First-principles data

With PBE0, we obtain for Br4FeLi (#65) (remark: doubtful: the result may have an error that comes from the set-up or the analysis) a largest spin moment on one atom of 4.118 μB.

With r2SCAN meta-GGA, we obtain for CaF6InV (#149) (-2.25% uniaxial strain along [0001], other dimensions held) a largest spin moment on one atom of 1.648 μB.

Calculations on As2Cu3O8 (#2) with r2SCAN+rVV10 (remark: not the ground state) yield a largest spin moment on one atom of 0.726 μB.

With DD-r2SCANH, we obtain for Br2Cl4K2Mn (#139) a largest spin moment on one atom of 3.520 μB.